First-principles data

Compound  Symmetry  Functional  Remark  Formation energy [eV/atom]
Cu₃In₂Sc₂  R-3m  HSE06  -  -0.2
Ag₂LaMg  R-3m  LDA  -  -0.3
CdMgSTe  Pmm2  HSE06  -  -1.0
MgIn2  Cmmm  r2SCAN+D3(BJ)  -  -0.1
PbGe3Sn2S2Se4  Amm2  SevenNet-0 (machine-learned potential)  -  -0.3
Au₄Ba₂Ga₄HfZr  Imm2  HSE06  -  -0.7
Bi₂GeIn₂  C2/m  PET-OMat-S (machine-learned potential)  -  0.1
ordered GeS₁.₅Te₀.₅  P3m1  rSCAN  doubtful: it includes the strain energy of another functional's geometry  -0.1
CdSe₃TeZn₃  Cm  r2SCAN  -  -0.7
C₃HfNb₂Ta₃  P3m1  r2SCAN  -  -0.7
B₂CoNiY  I-4m2  HSE06  -  -0.4
AgGa₂IS₃  Cm  HSE06  -  -0.7